Computed values

formula & case & method & remark & log10 of the bimolecular rate constant in cm³/(molecule·s) at 100 °C (high-pressure limit) & log10 of the bimolecular rate constant in cm³/(molecule·s) at 200 °C (high-pressure limit) & log10 of the bimolecular rate constant in cm³/(molecule·s) at 300 °C (high-pressure limit) & log10 of the bimolecular rate constant in cm³/(molecule·s) at 400 °C (high-pressure limit) \\
\hline
the gas-phase oxidative addition Ru(tmm)(CO)2 + NH3 → RuH(NH2)(tmm)(CO)2 & tmm: trimethylenemethane & transition-state theory with Eckart tunneling on ωB97M-V//ωB97X-D3(BJ) & this method missed its lab check on rates; may be far slower at low pressure; the pair may be trapped as a complex & -27.6 & -24.7 & -22.7 & -21.2 \\